DFT results

We ran RPBE on rescaled r2SCAN geometries on B bound to a monovacancy in cubic Ta (space group Im-3m) (boron with 9 Ta in its first coordination shell) (remark: not checked against measurements) and found that its binding energy of interstitial B to the vacancy (positive if they attract, without zero-point energy) is 1.03 eV and its binding energy of interstitial B to the vacancy (positive if they attract, with zero-point energy from r2SCAN) is 1.11 eV. When an In atom (with a share of the trapped electrons; neighbours O at 2.19, 2.21, 2.24, 2.30 and 2.42 Å; nearest metal In at 2.86 Å; 2.58 Å from the defect) at an O vacancy holding one H (charge -1; as H on metal; the missing O was bonded to 3 In; nearest metals In at 1.4 Å, In at 2.2 Å, In at 2.6 Å, In at 3.6 Å and Ga at 3.8 Å) in a-InGaZnO (In:Ga:Zn = 4:1:1) is calculated with HSE06 ΔSCF on r2SCAN geometries (remark: not checked against measurements; a learned potential made the glass; metals trap two of the electrons, and in HSE06 such forms are almost never as stable as charge +1; includes a lasting rearrangement of the glass; without the cell's charged background, about 0.2 eV higher per unit of positive charge), the core-level In 3d binding-energy shift (relative to its element's mean in the defect-free film) is -0.25 eV. We ran GGA-PBEsol on Pca2₁ HfO2 with 6.25% Sr on cation sites, compensated by vacancies on 3.12% of O sites ((111) film, -2% biaxial strain, Hf30Sr2O62 SQS cell, homogeneous polarization switching with polar and spacer layers interchanged) (remark: the same calculation in r2SCAN+rVV10 missed its lab check; real films switch at far lower fields) and found that its intrinsic coercive field from the path's steepest slope (forward) is 6.9 MV/cm and its intrinsic coercive field from the path's steepest slope (backward) is 3.9 MV/cm. We ran DD-r2SCAN on a pair made of cadmium substituting for gallium and calcium substituting for gallium (Cd_Ga–Ca_Ga) in wurtzite GaN (ground-state configuration in each charge state) (remark: the spin is unsure; not checked against measurements) and found that its relaxation volume (charge 0) is 19.8 Å³, its slope of the formation energy with tensile biaxial strain in the (001) plane (charge 0) is -474 meV/% and its slope of the formation energy with tensile strain under uniaxial stress along [100] (charge 0) is -160 meV/%. When the reaction WF5* → WF4* + F* (further dissociation; following WF6 → WF5* + F*; the grafted W is bonded to one Ge of the surface) on uncovered Ge(100)-p(2×2) with buckled surface dimers (1.28 nm² surface cell) is calculated with RPBE//r2SCAN+rVV10 (remark: not checked against measurements), the reaction energy is 0.06 eV and the reaction energy (to the product, at the best site found) is 0.50 eV. We ran r2SCAN+rVV10 on monoclinic (P21/c) ZrO2 with Se on 3.12% of the anion sites (stress-free, Zr32O62Se2 cell) and found that its mean Bader charge of Zr is 2.66 e, its mean Bader charge of O is -1.34 e and its mean Bader charge of Se is -1.03 e. When the homogeneous gas reaction RuH2(PF3)4 + CH3 → RuH(PF3)4 + CH4 (abstraction route) is calculated with transition-state theory with Eckart tunneling on ωB97M-V//ωB97X-D3(BJ) (remark: not checked against measurements; overstated, as the saddle lies below the reactants), the log10 of the rate constant in cm³ molecule⁻¹ s⁻¹ (100 °C, high-pressure limit) is -13.3, the log10 of the rate constant in cm³ molecule⁻¹ s⁻¹ (200 °C, high-pressure limit) is -13.1, the log10 of the rate constant in cm³ molecule⁻¹ s⁻¹ (300 °C, high-pressure limit) is -13.1 and the log10 of the rate constant in cm³ molecule⁻¹ s⁻¹ (400 °C, high-pressure limit) is -13.0. We ran HSE on B replacing one Si atom near the interface of the HfO2/Si(001) stack after H addition (depth 3.1 Å in the Si, upper (001) face against HfO2, interface 1) (remark: one site in one model; not checked against measurements) and found that its binding energy (positive if bound) relative to a free H atom (charge -1 before and after) is 1.09 eV.